DFT results

We ran HSE06 on Ca2OPo in P4/nmm (remark: without LO-TO splitting) and found that its highest zone-center phonon frequency is 408 cm⁻¹.